Relaxed structures from a DFT study of interstitial F at the Ga core of the Lomer edge dislocation in GaAs (F-43m)

They can include metastable forms and reference structures, such as a clean host or a free molecule. Learned potentials proposed many of the starting structures, and made any amorphous part.

The defect in the dipole's cell (As280FGa280, net moment 1 μB), relaxed in r2SCAN:
561
Lattice="19.9079 -20.1493 -2.0116 19.9108 20.1493 1.9971 0 0 16.0337" pbc="T T T"
Ga 19.938 -18 -0.008
As 22.033 -16.558 -0.007
As 18.073 -16.497 -0.006
Ga 24.434 -12.285 -0.01
Ga 20.447 -12.243 -0.007
Ga 16.548 -12.141 -0.007
Ga 12.632 -11.98 -0.005
As 26.512 -10.891 -0.011
As 18.534 -10.752 -0.007
As 22.459 -10.809 -0.009
As 10.615 -10.674 -0.004
As 14.639 -10.678 -0.006
Ga 8.611 -6.692 -0.003
Ga 12.62 -6.692 -0.005
Ga 16.514 -6.566 -0.006
Ga 20.386 -6.479 -0.008
Ga 24.395 -6.47 -0.01
Ga 28.481 -6.388 -0.011
Ga 32.569 -6.388 -0.012
As 10.615 -5.403 -0.005
As 6.718 -5.224 -0.003
As 14.513 -5.225 -0.005
As 18.371 -5.041 -0.007
As 22.332 -5.029 -0.009
As 26.369 -4.978 -0.009
As 34.68 -4.978 -0.014
As 30.525 -4.868 -0.011
Ga 8.888 -1.353 -0.003
Ga 12.343 -1.355 -0.005
Ga 5.415 -0.825 -0.002
Ga 15.816 -0.825 -0.006
Ga 1.486 -0.745 0
Ga 19.746 -0.745 -0.008
Ga 23.754 -0.698 -0.008
Ga 37.296 -0.697 -0.015
Ga 27.815 -0.624 -0.011
Ga 33.235 -0.624 -0.012
F 10.614 -0.507 -0.003
As 19.543 -19.4 1.997
Ga 18.296 -15.086 1.998
Ga 22.254 -15.136 1.997
As 20.33 -13.662 1.998
As 24.342 -13.735 1.996
As 16.475 -13.515 1.998
Ga 18.539 -9.36 1.997
Ga 22.466 -9.365 1.996
Ga 26.507 -9.401 1.994
Ga 10.615 -9.334 2
Ga 14.634 -9.336 2
As 8.602 -8.021 2.005
As 12.628 -8.021 2.003
As 16.583 -7.933 1.998
As 20.48 -7.901 1.997
As 24.474 -7.93 1.995
As 28.511 -7.885 1.993
Ga 10.616 -4.064 1.973
Ga 6.806 -3.877 2.011
Ga 14.425 -3.877 2.008
Ga 18.19 -3.634 2.001
Ga 22.151 -3.599 1.997
Ga 26.237 -3.521 1.996
Ga 34.813 -3.52 1.991
Ga 30.525 -3.369 1.993
As 5.091 -2.219 2.009
As 16.14 -2.219 2.006
As 20.069 -2.149 1.999
As 24.073 -2.118 1.997
As 36.976 -2.118 1.99
As 28.227 -2.018 1.994
As 32.822 -2.017 1.993
Ga 8.167 1.917 2.02
Ga 13.065 1.917 2.018
Ga 4.038 2.104 2.008
Ga 17.194 2.105 2.002
Ga 21.202 2.148 1.998
Ga 25.122 2.212 1.995
Ga 35.928 2.212 1.991
Ga 28.791 2.679 1.995
Ga 32.258 2.678 1.991
As 10.615 3.098 1.996
As 6.231 3.478 2.006
As 15 3.477 2.003
As 19.107 3.591 2.001
As 23.067 3.652 1.997
As 26.769 3.935 1.995
As 34.28 3.934 1.992
As 30.525 4.276 1.993
Ga 8.602 7.717 2.001
Ga 12.631 7.717 2
Ga 16.707 7.864 1.999
Ga 20.694 7.906 1.997
Ga 24.592 8.009 1.996
Ga 28.509 8.169 1.994
As 10.616 9.238 2
As 14.628 9.258 2
As 18.681 9.34 1.997
As 22.606 9.398 1.996
As 26.501 9.472 1.995
Ga 24.628 13.584 1.995
Ga 16.747 13.68 1.999
Ga 20.756 13.671 1.997
As 18.809 15.121 1.998
As 22.77 15.109 1.996
As 8.788 -2.553 2.064
As 12.443 -2.553 2.063
Ga 19.944 -18 4.001
As 22.04 -16.562 3.999
As 18.077 -16.498 4.002
Ga 24.434 -12.283 4
Ga 20.446 -12.242 4.002
Ga 16.548 -12.141 4.003
Ga 12.631 -11.979 4.004
As 26.513 -10.891 3.998
As 18.533 -10.751 4.002
As 22.459 -10.808 4.001
As 10.614 -10.672 4.005
As 14.639 -10.678 4.005
Ga 8.628 -6.674 4.004
Ga 12.602 -6.674 4.002
Ga 16.513 -6.568 4.004
Ga 20.385 -6.478 4.002
Ga 24.394 -6.47 3.999
Ga 28.481 -6.388 3.998
Ga 32.569 -6.388 3.997
As 10.615 -5.359 4.003
As 6.715 -5.23 4.014
As 14.515 -5.23 4.011
As 18.37 -5.041 4.005
As 22.332 -5.029 4.001
As 26.369 -4.978 4
As 34.681 -4.978 3.995
As 30.525 -4.868 3.997
Ga 9.4 -1.201 4.037
Ga 11.833 -1.202 4.037
Ga 5.528 -0.823 4.012
Ga 15.703 -0.823 4.008
Ga 1.523 -0.741 4.009
Ga 19.708 -0.742 4.002
Ga 23.741 -0.698 4.001
Ga 37.31 -0.697 3.994
Ga 27.811 -0.624 3.998
Ga 33.239 -0.623 3.997
As 7.729 0.532 4.013
As 13.502 0.532 4.01
As 3.663 0.7 4.009
As 17.568 0.7 4.003
As 21.596 0.749 4.002
As 25.621 0.831 4
As 35.43 0.832 3.996
As 29.28 1.341 3.999
As 31.768 1.341 3.996
Ga 10.616 4.632 4.003
Ga 6.399 4.92 4.01
Ga 14.833 4.919 4.007
Ga 18.887 5.013 4.005
Ga 22.844 5.063 4.001
Ga 26.678 5.306 4
Ga 34.372 5.305 3.996
Ga 30.525 5.575 3.997
As 8.583 6.21 4.005
As 12.649 6.21 4.003
As 16.798 6.414 4.005
As 20.81 6.487 4.002
As 24.664 6.635 4.001
As 28.516 6.838 3.998
As 32.535 6.838 3.997
Ga 10.617 10.744 4.005
Ga 14.635 10.748 4.004
Ga 18.675 10.784 4.002
Ga 22.602 10.79 4
Ga 26.507 10.813 4.001
As 16.667 12.219 4.003
As 20.661 12.249 4.002
As 24.558 12.217 4
As 12.63 12.264 4.004
Ga 22.952 16.515 4.004
Ga 18.991 16.551 4.004
As 21.072 18 4.003
As 19.547 -19.4 6.004
Ga 18.297 -15.087 6.006
Ga 22.256 -15.138 6.003
As 20.332 -13.664 6.005
As 24.345 -13.738 6.002
As 16.476 -13.516 6.007
Ga 18.537 -9.358 6.006
Ga 22.465 -9.363 6.005
Ga 26.507 -9.401 6.002
Ga 10.615 -9.329 6.008
Ga 14.629 -9.331 6.006
As 8.605 -8.013 6.009
As 12.624 -8.013 6.007
As 16.582 -7.932 6.009
As 20.478 -7.9 6.006
As 24.474 -7.93 6.004
As 28.511 -7.885 6.002
Ga 10.615 -4.026 6.011
Ga 6.835 -3.857 6.011
Ga 14.397 -3.857 6.009
Ga 18.176 -3.625 6.007
Ga 22.144 -3.596 6.004
Ga 26.234 -3.52 6.004
Ga 34.816 -3.519 5.999
Ga 30.525 -3.368 6.002
As 8.79 -2.512 6.013
As 12.442 -2.514 6.012
As 5.108 -2.214 6.014
As 16.122 -2.214 6.01
As 20.059 -2.146 6.006
As 24.068 -2.117 6.006
As 36.982 -2.117 5.998
As 28.225 -2.017 6.002
As 32.824 -2.017 6.001
Ga 8.182 1.92 6.016
Ga 13.05 1.92 6.013
Ga 4.049 2.104 6.013
Ga 17.183 2.104 6.007
Ga 21.196 2.149 6.006
Ga 25.119 2.212 6.004
Ga 35.932 2.213 6
Ga 28.79 2.678 6.004
Ga 32.259 2.677 6
As 10.615 3.106 6.008
As 6.238 3.471 6.01
As 14.994 3.47 6.007
As 19.101 3.587 6.007
As 23.063 3.651 6.005
As 26.768 3.934 6.004
As 34.281 3.933 6
As 30.525 4.276 6.001
Ga 8.603 7.717 6.009
Ga 12.631 7.717 6.008
Ga 16.707 7.866 6.009
Ga 20.695 7.908 6.006
Ga 24.592 8.009 6.005
Ga 28.51 8.17 6.003
As 10.616 9.238 6.009
As 14.628 9.258 6.009
As 18.682 9.341 6.007
As 22.607 9.4 6.005
As 26.501 9.471 6.005
Ga 24.628 13.582 6.006
Ga 16.748 13.68 6.008
Ga 20.756 13.671 6.007
As 18.809 15.121 6.008
As 22.771 15.108 6.008
Ga 19.944 -18 8.008
As 22.04 -16.562 8.007
As 18.077 -16.499 8.01
Ga 24.434 -12.283 8.005
Ga 20.446 -12.243 8.008
Ga 16.546 -12.139 8.01
Ga 12.63 -11.978 8.012
As 26.513 -10.891 8.006
As 18.533 -10.752 8.009
As 22.459 -10.809 8.008
As 10.614 -10.67 8.012
As 14.637 -10.675 8.011
Ga 8.629 -6.673 8.014
Ga 12.601 -6.672 8.012
Ga 16.505 -6.56 8.011
Ga 20.38 -6.476 8.009
Ga 24.392 -6.468 8.007
Ga 28.48 -6.388 8.006
Ga 32.57 -6.388 8.005
As 10.615 -5.363 8.012
As 6.724 -5.22 8.014
As 14.506 -5.221 8.012
As 18.364 -5.038 8.01
As 22.329 -5.028 8.008
As 26.368 -4.978 8.008
As 34.682 -4.978 8.003
As 30.525 -4.868 8.006
Ga 9.399 -1.228 8.013
Ga 11.834 -1.23 8.012
Ga 5.543 -0.816 8.015
Ga 15.688 -0.816 8.011
Ga 1.53 -0.739 8.016
Ga 19.702 -0.739 8.009
Ga 23.738 -0.697 8.009
Ga 37.313 -0.696 8.002
Ga 27.809 -0.624 8.006
Ga 33.241 -0.623 8.005
As 7.745 0.531 8.014
As 13.486 0.531 8.011
As 3.67 0.699 8.016
As 17.561 0.7 8.009
As 21.593 0.749 8.01
As 25.619 0.831 8.008
As 35.432 0.832 8.004
As 29.28 1.341 8.008
As 31.768 1.34 8.004
Ga 10.616 4.636 8.013
Ga 6.403 4.914 8.014
Ga 14.83 4.913 8.011
Ga 18.884 5.01 8.011
Ga 22.843 5.062 8.009
Ga 26.678 5.306 8.008
Ga 34.372 5.305 8.004
Ga 30.525 5.575 8.006
As 8.582 6.211 8.013
As 12.65 6.21 8.012
As 16.795 6.41 8.012
As 20.808 6.485 8.009
As 24.664 6.634 8.009
As 28.516 6.838 8.007
As 32.534 6.838 8.005
Ga 10.617 10.744 8.013
Ga 14.635 10.748 8.013
Ga 18.676 10.786 8.011
Ga 22.604 10.791 8.01
Ga 26.512 10.819 8.007
As 16.667 12.219 8.012
As 20.662 12.25 8.011
As 24.559 12.217 8.01
As 12.63 12.264 8.013
Ga 22.966 16.524 8.01
Ga 18.998 16.554 8.011
As 21.082 18.004 8.01
As 19.543 -19.4 10.012
Ga 18.296 -15.086 10.013
Ga 22.254 -15.136 10.01
As 20.33 -13.662 10.012
As 24.342 -13.735 10.009
As 16.475 -13.515 10.013
Ga 18.537 -9.359 10.013
Ga 22.466 -9.365 10.012
Ga 26.507 -9.401 10.01
Ga 10.615 -9.33 10.017
Ga 14.629 -9.331 10.016
As 8.605 -8.014 10.018
As 12.624 -8.013 10.016
As 16.582 -7.933 10.012
As 20.479 -7.901 10.012
As 24.473 -7.93 10.011
As 28.511 -7.885 10.01
Ga 10.615 -4.027 10.014
Ga 6.835 -3.857 10.016
Ga 14.397 -3.858 10.014
Ga 18.176 -3.625 10.013
Ga 22.144 -3.596 10.012
Ga 26.234 -3.519 10.012
Ga 34.816 -3.519 10.007
Ga 30.525 -3.368 10.01
As 8.79 -2.512 10.013
As 12.442 -2.514 10.012
As 5.109 -2.214 10.015
As 16.122 -2.214 10.011
As 20.059 -2.146 10.012
As 24.068 -2.117 10.013
As 36.982 -2.117 10.006
As 28.225 -2.017 10.01
As 32.824 -2.017 10.009
Ga 8.181 1.92 10.012
Ga 13.05 1.92 10.01
Ga 4.049 2.104 10.019
Ga 17.183 2.104 10.012
Ga 21.196 2.149 10.014
Ga 25.12 2.212 10.012
Ga 35.931 2.213 10.008
Ga 28.79 2.678 10.012
Ga 32.259 2.677 10.008
As 10.615 3.106 10.017
As 6.238 3.471 10.018
As 14.994 3.47 10.015
As 19.101 3.587 10.015
As 23.063 3.65 10.013
As 26.768 3.934 10.012
As 34.281 3.933 10.008
As 30.525 4.276 10.01
Ga 8.603 7.716 10.018
Ga 12.631 7.716 10.017
Ga 16.707 7.865 10.014
Ga 20.695 7.907 10.013
Ga 24.594 8.011 10.012
Ga 28.51 8.171 10.01
As 10.616 9.238 10.017
As 14.628 9.258 10.017
As 18.682 9.34 10.014
As 22.606 9.398 10.013
As 26.503 9.474 10.011
Ga 24.637 13.59 10.012
Ga 16.75 13.681 10.016
Ga 20.761 13.674 10.014
As 18.812 15.122 10.015
As 22.777 15.111 10.013
Ga 19.938 -18 12.016
As 22.033 -16.558 12.013
As 18.073 -16.497 12.017
Ga 24.434 -12.285 12.015
Ga 20.446 -12.243 12.017
Ga 16.548 -12.141 12.018
Ga 12.631 -11.979 12.02
As 26.512 -10.891 12.014
As 18.534 -10.751 12.018
As 22.459 -10.809 12.016
As 10.614 -10.672 12.02
As 14.639 -10.678 12.018
Ga 8.628 -6.674 12.023
Ga 12.602 -6.674 12.021
Ga 16.514 -6.568 12.017
Ga 20.385 -6.479 12.016
Ga 24.394 -6.47 12.015
Ga 28.481 -6.388 12.014
Ga 32.569 -6.388 12.013
As 10.615 -5.36 12.022
As 6.715 -5.23 12.013
As 14.515 -5.23 12.012
As 18.37 -5.042 12.014
As 22.332 -5.029 12.015
As 26.369 -4.978 12.016
As 34.681 -4.978 12.011
As 30.525 -4.868 12.014
Ga 9.4 -1.201 11.989
Ga 11.833 -1.202 11.988
Ga 5.528 -0.823 12.018
Ga 15.703 -0.823 12.013
Ga 1.523 -0.741 12.024
Ga 19.708 -0.742 12.017
Ga 23.741 -0.698 12.018
Ga 37.31 -0.697 12.01
Ga 27.811 -0.624 12.014
Ga 33.239 -0.623 12.013
As 7.729 0.532 12.015
As 13.502 0.532 12.013
As 3.663 0.699 12.023
As 17.568 0.7 12.016
As 21.596 0.749 12.018
As 25.621 0.831 12.016
As 35.43 0.832 12.012
As 29.28 1.341 12.016
As 31.768 1.341 12.012
Ga 10.616 4.632 12.023
Ga 6.4 4.92 12.019
Ga 14.833 4.919 12.016
Ga 18.887 5.013 12.017
Ga 22.845 5.063 12.016
Ga 26.679 5.306 12.015
Ga 34.371 5.306 12.012
Ga 30.525 5.575 12.013
As 8.583 6.21 12.022
As 12.65 6.21 12.021
As 16.798 6.413 12.018
As 20.81 6.487 12.017
As 24.664 6.635 12.015
As 28.516 6.838 12.014
As 32.534 6.838 12.013
Ga 10.617 10.744 12.021
Ga 14.635 10.748 12.021
Ga 18.675 10.784 12.018
Ga 22.603 10.791 12.016
Ga 26.511 10.818 12.016
As 16.668 12.219 12.019
As 20.662 12.249 12.017
As 24.559 12.217 12.013
As 12.631 12.264 12.021
Ga 22.966 16.524 12.016
Ga 18.998 16.554 12.019
As 21.082 18.004 12.017
As 19.518 -19.396 14.021
Ga 18.296 -15.087 14.022
Ga 22.255 -15.138 14.02
As 20.331 -13.663 14.022
As 24.344 -13.738 14.019
As 16.475 -13.516 14.023
Ga 18.539 -9.36 14.023
Ga 22.466 -9.365 14.021
Ga 26.507 -9.401 14.018
Ga 10.615 -9.334 14.026
Ga 14.634 -9.336 14.022
As 8.602 -8.021 14.022
As 12.628 -8.021 14.02
As 16.583 -7.933 14.023
As 20.479 -7.901 14.021
As 24.474 -7.93 14.02
As 28.511 -7.885 14.018
Ga 6.806 -3.877 14.016
Ga 14.426 -3.877 14.015
Ga 18.19 -3.634 14.019
Ga 22.151 -3.599 14.019
Ga 26.237 -3.521 14.02
Ga 34.813 -3.52 14.015
Ga 30.525 -3.369 14.018
As 8.788 -2.552 13.962
As 12.443 -2.554 13.961
As 5.091 -2.22 14.02
As 16.14 -2.219 14.016
As 20.069 -2.149 14.019
As 24.073 -2.118 14.021
As 36.976 -2.118 14.014
As 28.227 -2.018 14.018
As 32.822 -2.018 14.017
Ga 8.168 1.917 14.007
Ga 13.065 1.917 14.006
Ga 4.038 2.104 14.024
Ga 17.194 2.105 14.018
Ga 21.202 2.149 14.022
Ga 25.122 2.212 14.02
Ga 35.928 2.212 14.016
Ga 28.791 2.679 14.02
Ga 32.258 2.678 14.016
As 10.616 3.098 14.029
As 6.231 3.477 14.022
As 15 3.477 14.019
As 19.107 3.591 14.021
As 23.067 3.652 14.02
As 26.769 3.935 14.019
As 34.28 3.934 14.016
As 30.525 4.277 14.018
Ga 8.602 7.717 14.025
Ga 12.631 7.717 14.025
Ga 16.707 7.864 14.024
Ga 20.695 7.907 14.022
Ga 24.592 8.009 14.02
Ga 28.51 8.17 14.019
As 10.616 9.238 14.026
As 14.629 9.258 14.025
As 18.681 9.34 14.022
As 22.607 9.399 14.021
As 26.501 9.471 14.018
Ga 24.628 13.582 14.018
Ga 16.748 13.68 14.023
Ga 20.756 13.671 14.021
As 18.809 15.121 14.022
As 22.771 15.108 14.017
Ga 10.615 -4.064 14.051
As 7.555 0.602 16.03
As 13.675 0.601 16.028
As 3.592 0.717 16.033
As 17.639 0.717 16.027
As 21.621 0.752 16.027
As 25.63 0.832 16.024
As 35.421 0.833 16.02
As 29.281 1.343 16.024
As 31.767 1.342 16.021
Ga 10.616 4.633 16.03
Ga 6.402 4.916 16.031
Ga 14.83 4.916 16.028
Ga 18.886 5.011 16.028
Ga 22.844 5.062 16.025
Ga 26.678 5.306 16.024
Ga 34.372 5.305 16.02
Ga 30.525 5.575 16.022
As 8.583 6.21 16.03
As 12.649 6.21 16.029
As 16.796 6.411 16.029
As 20.809 6.486 16.026
As 24.664 6.634 16.025
As 28.516 6.838 16.023
As 32.535 6.838 16.021
Ga 10.617 10.744 16.03
Ga 14.635 10.748 16.029
Ga 18.675 10.784 16.027
Ga 22.602 10.79 16.026
Ga 26.507 10.813 16.022
As 16.667 12.219 16.028
As 20.661 12.249 16.026
As 24.558 12.217 16.024
As 12.63 12.264 16.029
Ga 22.952 16.515 16.022
Ga 18.991 16.551 16.026
As 21.072 18 16.024
